{"formula": "surface reaction H2_ads + F_ads → HF_ads + H_ads on Mo(110)", "xc": "rev-vdW-DF2", "remark": "not checked against measurements", "reaction energy at infinite separation of the adsorbed species [eV]": 0.67}
{"formula": "H-covered Si(001)-2×1, with its top three layers of Ge", "case": "reaction H* + H* → H2(g) (recombinative desorption; both atoms leave one Ge atom) with both atoms from the first of two neighbouring top atoms that aren't dimerised (GeH-H and GeH-H), 2.36 nm² surface cell", "xc": "rev-vdW-DF2//r²SCAN+rVV10", "remark": "not checked against measurements", "overall reaction energy, products separated [eV]": 0.51, "energy change of reaction up to the adsorbed products [eV]": 0.78}
{"formula": "clean stepped Si(001)-2×1 with rebonded SB steps", "case": "reaction GeH2(g) → GeH2* (addition to dangling bonds; the Ge atom bridges the two sites) at two neighbouring rebonded atoms at a step's foot (bare Si and bare Si), 4.73 nm² surface cell", "xc": "RPBE//r²SCAN+rVV10", "remark": "not checked against measurements; a structure isn't fully relaxed; its electronic state is in doubt; the steps were kept buckled, though a level form with spins is lower in some methods", "E_rxn (product vs. separated reactants) [eV]": -2.62}
{"formula": "reaction Ti(N(CH3)2)2(NH)* → Ti(N(CH3)2)2* + NH* on N/Ti-terminated TiN(100)", "xc": "r²SCAN+rVV10//rev-vdW-DF2", "remark": "this method puts whole depositions too far uphill", "reaction energy at infinite separation of the adsorbed species [eV]": 1.95}
{"formula": "clean Ru(0001)", "case": "reaction Ru(cymene)(chd) → C16H21Ru* + H* (by C-H scission; Ru(cymene)(chd) = (1,3-cyclohexadiene)(p-cymene)ruthenium) at a full inhibitor layer of aniline (bound by aniline → C6H6N* + ½ H2; 1.9 per nm²), less one molecule per cell,, 1.57 nm² supercell", "xc": "optB88-vdW//r²SCAN+rVV10", "remark": "not checked against measurements", "ΔE_rxn (separated reactants → adsorbed products) [eV]": -2.05}
{"formula": "Ta(NH2)Br2* dissociation to Ta(NH2)Br* + Br* over ε-TaN(10-11) with N termination", "xc": "rev-vdW-DF2", "remark": "this method puts whole depositions too far uphill", "reaction energy at infinite separation of the adsorbed species [eV]": -0.61}
{"formula": "loss of one H atom from adsorbed CH3CH(CH2)CH3 to the surface, forming CH3C(CH2)CH3* and H*, on Al-terminated RuAl(100)", "xc": "rev-vdW-DF2", "remark": "not checked against measurements", "reaction energy at infinite separation of the adsorbed species [eV]": 0.45}
{"formula": "methylated a-SiO2 representing SiOCH, with surface densities of 2.8 nm⁻² for Si-CH3 and 1.4 nm⁻² for OH", "case": "reaction pyrrole → NC4H4* + H* (by N-H scission, opening one of the surface's Si-O bonds), 1.45 nm² supercell", "xc": "optB88-vdW//r²SCAN+rVV10", "remark": "not checked against measurements; one patch of a glass that a learned potential made; the slab may have a lower form", "ΔE_rxn (separated reactants → adsorbed products) [eV]": 1.00}